First-principles data

Sr$_3$Nb$_4$O$_{12}$ (310) in No. 204 was studied in r2SCAN+rVV10, where its surface energy equals 1.54 J/m².
CuGa$_2$AsTe$_2$ (001) in No. 119 was studied in r2SCAN+rVV10 (remark: may be polar), where its surface energy equals 1.15 J/m².
Within LDA, C15 TaV$_2$ (210) in No. 227 is found to have a surface energy of 3.20 J/m².
Li$_3$V$_6$O$_{16}$ (10$\bar{2}$) in No. 6 was studied in r²SCAN, where its surface energy equals 0.49 J/m².
HfVSi (001) in No. 129 was studied in r²SCAN, where its surface energy equals 2.45 J/m².
V$_2$Ru$_3$Be (001) in No. 123 was studied in r²SCAN, where its surface energy equals 2.68 J/m².
Within r²SCAN, Ag$_{16}$MgCd$_7$Si$_8$S$_{32}$ (110) in No. 8 is found to have a surface energy of 0.28 J/m².
Hf$_7$TiSn$_8$O$_{32}$ (010) in No. 69 was studied in r²SCAN, where its surface energy equals 1.22 J/m².